DFT results

Sr2La2O5 (Cmce), (010) surface
functional: r2SCAN+rVV10
surface energy: 1.13 J m⁻²

AgGaTeSe (Cc), (22-3) surface
functional: r2SCAN+rVV10
surface energy: 0.47 J m⁻²

Mn2Ni (I4/mmm), (102) surface
functional: DFT-r2SCAN
surface energy: 1.79 J m⁻²

BaCu2SnS4 (P3121), (10-11) surface
functional: DFT-r2SCAN
remark: may be polar
surface energy: 0.51 J m⁻²

(02-21)-oriented boron subphosphide surface (R-3m)
functional: r2SCAN+rVV10
remark: may be polar
surface energy: 3.25 J m⁻²

(111)-oriented Zr3In2N surface (P4132)
functional: DFT-r2SCAN
surface energy: 1.41 J m⁻²

(231)-oriented Ta2V3Si3 surface (Ibam)
functional: DFT-r2SCAN
surface energy: 2.60 J m⁻²

(100)-oriented diniobium carbide surface (Pnma)
functional: DFT-r2SCAN
surface energy: 3.30 J m⁻²

(010)-oriented PbCu2HgSeS3 surface (Cm)
functional: DFT-r2SCAN
surface energy: 0.28 J m⁻²

(110)-oriented Ag2In2TeSe3 surface (C2)
functional: r2SCAN+rVV10
surface energy: 0.44 J m⁻²

(21-30)-oriented GdNi2Zn3 surface (P6/mmm)
functional: DFT-r2SCAN
surface energy: 1.49 J m⁻²

(102)-oriented Mn5SiB2 surface (I4/mcm)
functional: DFT-r2SCAN
surface energy: 2.27 J m⁻²

(010)-oriented In5Ge surface (Cmmm)
functional: DFT-r2SCAN
surface energy: 0.27 J m⁻²

(01-12)-oriented RbP3O8 surface (P-3)
functional: DFT-r2SCAN
surface energy: 0.39 J m⁻²

(210)-oriented In3AlSb4 surface (P-43m)
functional: r2SCAN+rVV10
surface energy: 0.74 J m⁻²

(013)-oriented Y2Ru2Ga surface (Immm)
functional: DFT-r2SCAN
surface energy: 1.46 J m⁻²

Nd2Be2GeO7 (P-421m), (211) surface
functional: DFT-r2SCAN
surface energy: 1.48 J m⁻²

(111)-oriented PrBeN surface (Cmcm)
functional: DFT-r2SCAN
surface energy: 0.98 J m⁻²

(001)-oriented NiGa7(BF4)8 surface (P1)
functional: DFT-r2SCAN
remark: perhaps lowered by a distortion
surface energy: 0.12 J m⁻²

Sr3IrO6 (P21/c), (100) surface
functional: r2SCAN+rVV10
remark: perhaps lowered by a distortion
surface energy: 1.24 J m⁻²

(01-15)-oriented Ca2Al3Sn surface (R-3m)
functional: DFT-r2SCAN
surface energy: 0.77 J m⁻²

(10-17)-oriented PdAg6 surface (R-3m)
functional: DFT-PBEsol
surface energy: 1.10 J m⁻²

(010)-oriented ZrSnTe4 surface (Cmc21)
functional: r2SCAN+rVV10
surface energy: 0.18 J m⁻²

ZrTaSi (Pnma), (102) surface
functional: DFT-r2SCAN
surface energy: 2.49 J m⁻²